DFT results

When the gas-phase dissociation PdH(hfac)⁺ (rearranged) → PdH⁺ + hfac (hfac: hexafluoroacetylacetonato) is calculated with ωB97M-V//ωB97X-D3(BJ) (remark: not checked against measurements), the dissociation energy at 0 K is 3.88 eV.
We ran DD-PBE0 on HSE06 geometries on a gallium substitutional on tin adjacent to a hydrogen interstitial in cassiterite (SnO2) (charge +1, spin 1/2, about C1 symmetry, nucleus: Sn with 6 O at 2.06 to 2.08 Å, 4.67 Å from the atom with the most spin) (remark: the isotropic part lacks core polarization) and found that its isotropic ¹¹⁹Sn hyperfine coupling constant A_iso is 13.3 MHz and its anisotropic ¹¹⁹Sn hyperfine coupling constant b (A∥ = a + 2b) is 0.38 MHz.
We ran r²SCAN on an In atom (with a share of the trapped electrons; neighbours O at 2.10, 2.13, 2.30 and 2.34 Å; nearest metal In at 3.08 Å; 1.76 Å from the defect) at an O vacancy (charge 0; the missing O was bonded to 4 In; nearest metals In at 1.8 Å, In at 2.0 Å, In at 2.4 Å, In at 2.7 Å and In at 3.6 Å) in amorphous In-Ga-Zn-O (In:Ga:Zn = 4:1:1) (remark: such values missed their lab check, which had only other elements; a learned potential made the glass; it may ionize in a larger cell; the sign means little, as η is near 1) and found that its C_Q(¹¹⁵In) is 148 MHz and its electric field gradient asymmetry parameter is 0.91.
We ran LAK with a full core hole on r²SCAN geometries on an O atom (neighbours Zn at 1.95 Å (which has 4 O), Zn at 2.00 Å (4 O), Zn at 2.03 Å (5 O), In at 2.10 Å (5 O)) in amorphous In-Ga-Zn-O (In:Ga:Zn = 2:1:2) (quenched structure 5, no defects, broadening of 1 eV, energy axis shifted so the ZnO peak matches experiment) (remark: not checked against measurements; a learned potential made the glass) and found that its oxygen K-edge photoabsorption cross section at peak 1 of 2 is 0.95 Mb and its O K-edge absorption cross section at the 2nd of 2 peaks is 0.64 Mb.
When an ordered monolayer of the carboxylic acid C7H6O2 (R-COOH → RCOO* + ½ H2, R = phenyl) on bare Pt(111) (4.28 molecules per nm², 2 per cell) is calculated with rev-vdW-DF2 (remark: not checked against measurements), the reaction energy per molecule relative to the uncoated surface and gas-phase molecules (negative = favorable) is -0.59 eV, the monolayer formation energy per unit area from the uncoated surface and the gas (negative if favourable) is -2.5 eV/nm² and the work function of the bare surface is 5.99 eV.
We ran transition-state theory on r²SCAN+rVV10 with PBEsol's prefactor on Ag/Ti(0001) (single adatom, B step, triangular microfacet) (remark: this method missed its lab check on barriers) and found that its edge-diffusion jump rate per path along the base of the step at 25 °C is 2.7e+06 s⁻¹, its edge-diffusion jump rate per path along the base of the step at 100 °C is 3.7e+07 s⁻¹, its edge-diffusion jump rate per path along the base of the step at 250 °C is 7.3e+08 s⁻¹ and its edge-diffusion jump rate per path along the base of the step at 400 °C is 3.8e+09 s⁻¹.
We ran dielectric-dependent range-separated hybrid r²SCAN on in-plane P_S + V_S pair in a suspended 2H-MoS2 monolayer (remark: a charge is only barely stable; such values missed their lab check) and found that its ε(0/+1) − Ev is 0.12 eV, its Ec − ε(0/+1) is 2.63 eV and its (+1/0) charge transition level relative to the vacuum level is -6.54 eV.
When the transition state of the gas-phase abstraction Rh(MeCp)(chd) + Cl → Rh(cyclo[C(CH2)CHCHCHCH])(chd) + HCl (doublet path; chd: 1,3-cyclohexadiene) is calculated with ωB97X-D3(BJ), the r_C–H (breaking bond) is 1.26 angstrom, the MBO of the breaking C–H bond is 0.60, the incipient Cl–H bond distance is 1.66 angstrom and the Mayer bond order (MBO) of the Cl–H bond being formed is 0.40.
When the intermediate in the aqueous oxidation of the Si-C bond of Si(OSiH3)(OH)2-CH3 (a cluster model of a low-k organosilicate) by peracetic acid (3 further explicit waters, etchant at 1 mol/L, multistep oxidation; at this point: adduct) is calculated with B3LYP-D4/C-PCM, the Si(central)–C(leaving) bond length is 1.865 angstrom.
We ran GGA-PBEsol on a nickel interstitial in zinc blende GaAs (lowest-energy state along the hop path) (remark: the same calculation in r2SCAN missed its lab check) and found that its defect relaxation volume for q = 0 is 7.1 Å^3.
When a free-standing (100) film of 8 cation layers cut from tetragonal (P42/nmc) HfO2 (indexed on a 3.6 × 3.6 × 5.2 Å cell, 2×1 cell, bare) is calculated with one-shot HSE06 on r²SCAN+rVV10 orbitals and geometries (remark: not checked against measurements; it may have no barrier to the lower form; only metastable), the E_surf (mean of both faces) is 1.65 J m⁻² and the ΔE vs. bulk monoclinic (P21/c) is 629.7 meV per cation.
We ran LAK on r²SCAN geometries on an O atom (bonded to 2 In and 1 Ga; 3.20 Å from the defect) at interstitial H (charge -1; as H on metal; nearest metals Ga at 1.7 Å, In at 1.9 Å, In at 2.4 Å, Ga at 2.9 Å and Ga at 3.4 Å) in amorphous indium gallium oxide with an atomic In:Ga ratio of 1:2 (remark: such values missed their lab check; a learned potential made the glass; usually not the lowest form at this charge) and found that its ¹⁷O QCC (C_Q) is 3.70 MHz.
We ran LAK on r²SCAN geometries on an In atom (bonded to 6 O; 3.92 Å from the defect) at an O vacancy with one H 2.4 Å away (charge -1; as H on metal; the missing O was bonded to 2 In, 1 Ga and 1 Zn; the metals nearest to the vacant site are In at 1.5 Å, In at 1.8 Å, Zn at 2.6 Å, Ga at 2.9 Å and Zn at 3.7 Å) in amorphous In-Ga-Zn-O (In:Ga:Zn = 5:1:3) (remark: such values missed their lab check, which had only other elements; a learned potential made the glass; it may ionize in a larger cell; metals trap two of the electrons, and in HSE06 such forms are almost never as stable as charge +1) and found that its C_Q(¹¹⁵In) is 113 MHz.
We ran r²SCAN on a Ga atom (bonded to 4 O; 2.92 Å from the defect) at an O vacancy holding one H (charge -1; as H on metal; the missing O was bonded to 1 In, 1 Ga and 2 Zn; nearest metals Zn at 1.6 Å, Zn at 1.8 Å, Ga at 2.2 Å, In at 2.3 Å and Zn at 2.6 Å) in amorphous In-Ga-Zn-O (In:Ga:Zn = 1:3:6) (remark: such values missed their lab check; a learned potential made the glass; it may ionize in a larger cell; metals trap two of the electrons, and in HSE06 such forms are almost never as stable as charge +1; the sign means little, as η is near 1) and found that its ⁷¹Ga quadrupole coupling constant (C_Q) is -13.7 MHz and its electric field gradient asymmetry parameter is 0.95.
When the band of the umbrella of CH3 bonded to C (mixed with the wag of CH2 bonded to C and N; 3 modes per cell) at the reacting site after the step O-SiMe3* + SiH2(NEt2)2 → O-SiH2(NEt2)* + SiMe3(NEt2) (earlier: SiMe3(NMe2) binds at O-H and loses NMe2 as HNMe2) on low-cristobalite SiO2(101) (single-silanol coverage: 4.9 nm⁻²) (supercell cross-section 1.6 nm²) is calculated with r²SCAN+rVV10 (remark: the product may have lower forms), the band composition (share of the assigned motion) is 59 %.
When an O atom (bonded to 2 In and 1 Zn at 1.96 to 2.14 Å) in amorphous In-Ga-Zn-O (In:Ga:Zn = 2:1:3) (pristine, quenched model 3) is calculated with LAK on r²SCAN geometries (remark: such values missed their lab check; a learned potential made the glass), the ¹⁷O QCC (C_Q) is -3.45 MHz.
We ran r²SCAN+rVV10 on the etch step (*Si)2SiCl2 + HCl(g) → (*Si)SiCl3 + *SiH (HCl breaking the Si-Si back bond; once the site has reacted with 1 HCl) on Cl-terminated Si0.5Ge0.5(100)-(2×1) with one Cl per dimer atom (attack on the 2.38 Å bond of Si, initial distances to Cl, Cl, Si and Si of 2.06, 2.07, 2.36 and 2.38 Å respectively, 1.22 nm² slab cell) (remark: includes the strain of a crowded layer; its k-points omit Γ, so the gap may be too wide; one random arrangement of the alloy) and found that its computed HOMO–LUMO gap of the thin slab before the step, including surface states is 1.53 eV.
We ran PBEsol on HSE06 geometries on a gallium substitutional on magnesium adjacent to a gallium substitutional on magnesium in periclase (MgO) (charge +1, spin 1/2, about C2v symmetry, nucleus: Ga with 6 O at 2.03 to 2.04 Å, part of the defect, 3.07 Å from the atom with the most spin) (remark: this charge is never the stable one; the isotropic part lacks core polarization) and found that its isotropic hyperfine parameter a(⁶⁹Ga) is 228 MHz and its dipolar hyperfine coupling T(⁶⁹Ga) (A∥ = A_iso + 2T) is -0.11 MHz.
When Nb in place of one Cu atom 1.2 Å below the Cu(110) surface is calculated with r²SCAN+rVV10 on rescaled rev-vdW-DF2 geometries (remark: the same calculation in rev-vdW-DF2 missed its lab check on pure metals), the substitutional energy of Nb at the Cu site (μ_Nb and μ_Cu from the pure solids) is 1.17 eV and the energy change on moving the impurity to this site from an equivalent site 3.7 Å below the surface is -0.15 eV.
We ran RPBE on magnesium migration along a Σ5 [001](310) symmetric tilt grain boundary of bcc-Mo (remark: the same calculation in r2SCAN missed its lab check) and found that its energy penalty for substitutional occupancy by Mg relative to its most stable state there is 0.00 eV, its substitutional magnesium–molybdenum vacancy pair energy relative to the most stable magnesium state there is 1.00 eV and its excess energy of interstitial or interstitialcy Mg over the most favorable Mg state there is 1.85 eV.
When the etch step (*Ge)2(*GeBr)GeBr + HCl(g) → (*Ge)2GeBrCl + *GeHBr (HCl breaking the Ge-Ge dimer bond) on Ge(100)-2×1 with the dangling bond of every dimer atom saturated by one Br (supercell cross-section 1.28 nm²) is calculated with r²SCAN+rVV10 (remark: this method missed its lab check on barriers), the activation energy from the adsorbed state is 1.90 eV, the saddle-point energy relative to the separated-reactant asymptote is 1.71 eV and the backward activation energy Ea,b is 1.19 eV.
We ran PBEsol on HSE06 geometries on a lithium substitutional on gallium adjacent to a zirconium substitutional on gallium in beta-Ga2O3 [C2/m] (charge 0, spin 1/2, on the Ga site with 4 O at a mean 1.84 Å and the Ga site with 6 O at a mean 2.00 Å, about C1 symmetry, nucleus: Ga with 4 O at 1.83 to 1.86 Å, 3.28 Å from the atom with the most spin) and found that its N↑ − N↓ in the atom's Voronoi cell is -0.001 electrons.
When C on O's site next to interstitial H in HfZrO4 [Pc] (on the O site with 2 Hf + 2 Zr neighbours at a mean 2.19 Å, net spin 1 μB at charge -2 and 0 μB at charge -3, in a metastable form at charge -2) is calculated with r²SCAN (remark: one charge is never the lowest (negative U); the host also self-traps holes; such energies were too low in their lab check), the vertical emission energy for recombination of a valence band hole with the defect in charge state -3 is 1.36 eV and the vertical photoionisation energy for hole release from charge state -2 is 3.16 eV.
When the reactant complex of the gas-phase protolysis SiH(N(CH3)2)(OH)2 + H2O → Si(N(CH3)2)(OH)3 + H2 (singlet) is calculated with PW6B95-D3(BJ)//ωB97X-D3(BJ) (remark: not checked against measurements), the ΔH(298 K) relative to separated reactants is -27.0 kJ mol⁻¹.